Calculations on Br3CdIn (#62) with r2SCAN+rVV10 yield an elastic stiffness constant C11 of 25.0 GPa, an elastic stiffness constant C12 of 17.9 GPa, an elastic stiffness constant C13 of 15.2 GPa, an elastic stiffness constant C22 of 40.3 GPa, an elastic stiffness constant C23 of 16.4 GPa and an elastic stiffness constant C33 of 34.7 GPa.

With r²SCAN, we obtain for Al3Cu2Sr4 (#12) an elastic stiffness constant C46 of -7.5 GPa.

Calculations on Co5Ge7 (#107) with r²SCAN yield an elastic stiffness constant C11 of 289 GPa, an elastic stiffness constant C12 of 124 GPa, an elastic stiffness constant C13 of 89.0 GPa, an elastic stiffness constant C33 of 289 GPa, an elastic stiffness constant C44 of 84.3 GPa and an elastic stiffness constant C66 of 122 GPa.

With r2SCAN+rVV10, we obtain for C12H16B2CaO6 (#2) an elastic stiffness constant C11 of 21.7 GPa, an elastic stiffness constant C12 of 17.1 GPa, an elastic stiffness constant C13 of 9.1 GPa, an elastic stiffness constant C22 of 34.5 GPa, an elastic stiffness constant C23 of 10.7 GPa and an elastic stiffness constant C33 of 37.8 GPa.

With r2SCAN+rVV10, we obtain for C30H32N2 (#2) an elastic stiffness constant C44 of 9.6 GPa, an elastic stiffness constant C55 of 5.4 GPa, an elastic stiffness constant C66 of 3.7 GPa, an elastic stiffness constant C14 of 0.0 GPa, an elastic stiffness constant C15 of -0.1 GPa and an elastic stiffness constant C16 of 1.6 GPa.

Calculations on AsRh6Sn3Sr (#187) with r²SCAN yield an elastic stiffness constant C11 of 235 GPa, an elastic stiffness constant C12 of 112 GPa, an elastic stiffness constant C13 of 121 GPa, an elastic stiffness constant C33 of 216 GPa and an elastic stiffness constant C44 of 84.9 GPa.

With r²SCAN, we obtain for LaS6Sc3 (#11) an elastic stiffness constant C11 of 127 GPa, an elastic stiffness constant C12 of 42.2 GPa, an elastic stiffness constant C13 of 59.9 GPa, an elastic stiffness constant C22 of 146 GPa, an elastic stiffness constant C23 of 60.2 GPa and an elastic stiffness constant C33 of 144 GPa.

With r2SCAN+rVV10, we obtain for As3NbOSr3 (#62) an elastic stiffness constant C11 of 98.8 GPa, an elastic stiffness constant C12 of 24.2 GPa, an elastic stiffness constant C13 of 19.4 GPa, an elastic stiffness constant C22 of 112 GPa, an elastic stiffness constant C23 of 32.2 GPa and an elastic stiffness constant C33 of 83.1 GPa.

Calculations on C6H6BFO2 (#14) with r2SCAN+rVV10 yield an elastic stiffness constant C11 of 29.8 GPa, an elastic stiffness constant C12 of 10.1 GPa, an elastic stiffness constant C13 of 18.3 GPa, an elastic stiffness constant C22 of 36.1 GPa, an elastic stiffness constant C23 of 6.8 GPa and an elastic stiffness constant C33 of 24.5 GPa.

With r2SCAN+U, we obtain for C2/c ferrous metasilicate clinopyroxene an elastic stiffness constant C11 of 173 GPa, an elastic stiffness constant C12 of 70.6 GPa, an elastic stiffness constant C13 of 60.1 GPa, an elastic stiffness constant C22 of 146 GPa, an elastic stiffness constant C23 of 79.5 GPa and an elastic stiffness constant C33 of 270 GPa.

With r²SCAN, we obtain for Hf3N6ScY2 (#12) an elastic stiffness constant C11 of 465 GPa, an elastic stiffness constant C12 of 103 GPa, an elastic stiffness constant C13 of 108 GPa, an elastic stiffness constant C22 of 450 GPa, an elastic stiffness constant C23 of 133 GPa and an elastic stiffness constant C33 of 445 GPa.

Calculations on TbH3 (Fm-3m) with r²SCAN yield an elastic stiffness constant C11 of 103 GPa, an elastic stiffness constant C12 of 101 GPa and an elastic stiffness constant C44 of 104 GPa.

Calculations on N6Sc3TiZr2 (#12) with r²SCAN yield an elastic stiffness constant C44 of 188 GPa, an elastic stiffness constant C55 of 172 GPa, an elastic stiffness constant C66 of 171 GPa, an elastic stiffness constant C15 of 4.9 GPa, an elastic stiffness constant C25 of -3.3 GPa and an elastic stiffness constant C35 of -1.6 GPa.

With r2SCAN+U, we obtain for CoCuMg14O16 (#47) an elastic stiffness constant C44 of 143 GPa, an elastic stiffness constant C55 of 139 GPa and an elastic stiffness constant C66 of 150 GPa.

Calculations on C16H8F4I2N4 (#2) with r2SCAN+rVV10 yield an elastic stiffness constant C24 of -14.3 GPa, an elastic stiffness constant C25 of 13.0 GPa, an elastic stiffness constant C26 of -21.1 GPa, an elastic stiffness constant C34 of -3.5 GPa, an elastic stiffness constant C35 of 1.2 GPa and an elastic stiffness constant C36 of -3.1 GPa.

With r2SCAN+rVV10, we obtain for Ni2Te3V (#11) an elastic stiffness constant C11 of 40.4 GPa, an elastic stiffness constant C12 of 21.6 GPa, an elastic stiffness constant C13 of 23.6 GPa, an elastic stiffness constant C22 of 82.8 GPa, an elastic stiffness constant C23 of 21.9 GPa and an elastic stiffness constant C33 of 87.0 GPa.

With r2SCAN+rVV10, we obtain for As2K2Si (#72) an elastic stiffness constant C44 of 3.6 GPa, an elastic stiffness constant C55 of 12.6 GPa and an elastic stiffness constant C66 of 10.9 GPa.

With r²SCAN, we obtain for Co3MgNb2Sb3 (#9) an elastic stiffness constant C46 of 10.2 GPa.

With r²SCAN, we obtain for Ir3Pt (P4/mmm) an elastic stiffness constant C11 of 628 GPa, an elastic stiffness constant C12 of 175 GPa, an elastic stiffness constant C13 of 247 GPa, an elastic stiffness constant C33 of 526 GPa, an elastic stiffness constant C44 of 189 GPa and an elastic stiffness constant C66 of 161 GPa.

With r²SCAN, we obtain for Pd2Ag (C2/m) an elastic stiffness constant C11 of 219 GPa, an elastic stiffness constant C12 of 105 GPa, an elastic stiffness constant C13 of 128 GPa, an elastic stiffness constant C22 of 236 GPa, an elastic stiffness constant C23 of 117 GPa and an elastic stiffness constant C33 of 210 GPa.

With r²SCAN, we obtain for PtTaZr2 (#123) an elastic stiffness constant C11 of 190 GPa, an elastic stiffness constant C12 of 179 GPa, an elastic stiffness constant C13 of 126 GPa, an elastic stiffness constant C33 of 194 GPa, an elastic stiffness constant C44 of 71.3 GPa and an elastic stiffness constant C66 of 68.5 GPa.

Calculations on thulium orthochromite (#62) with r2SCAN+U yield an elastic stiffness constant C11 of 388 GPa, an elastic stiffness constant C12 of 143 GPa, an elastic stiffness constant C13 of 173 GPa, an elastic stiffness constant C22 of 346 GPa, an elastic stiffness constant C23 of 124 GPa and an elastic stiffness constant C33 of 335 GPa.

Calculations on MgO12V5 (#1) with r2SCAN+U yield an elastic stiffness constant C45 of -3.5 GPa, an elastic stiffness constant C46 of -2.4 GPa and an elastic stiffness constant C56 of -0.9 GPa.

With r²SCAN, we obtain for Li3GaF6 (Pna21) an elastic stiffness constant C44 of 40.4 GPa, an elastic stiffness constant C55 of 28.6 GPa and an elastic stiffness constant C66 of 33.0 GPa.